{"formula": "(010) orthorhombic SiGe3 surface", "sg": "Imm2", "case": "6.5 Å film, hydrogen-capped", "xc": "DFT (PBEsol)", "nucleus-to-nucleus film thickness excluding hydrogen atoms [Å]": 3.992, "d_min (non-H atoms only) [Å]": 2.387}
{"formula": "(10-10) 2H-SiGe surface", "case": "3.4 Å film, hydrogen-capped", "xc": "DFT (PBE)", "nucleus-to-nucleus film thickness excluding hydrogen atoms [Å]": 1.070, "d_min (non-H atoms only) [Å]": 2.395}
{"formula": "(001) orthorhombic Ge2Si surface", "sg": "Cmcm", "case": "9.9 Å film, hydrogen-capped", "xc": "DFT (PBE)", "nucleus-to-nucleus film thickness excluding hydrogen atoms [Å]": 7.357, "d_min (non-H atoms only) [Å]": 2.381}
{"formula": "(0001) hexagonal diamond Sn surface", "sg": "P6_3/mmc", "case": "7.6 Å film, hydrogen-capped", "xc": "DFT (PBEsol)", "nucleus-to-nucleus film thickness excluding hydrogen atoms [Å]": 4.612, "d_min (non-H atoms only) [Å]": 2.804}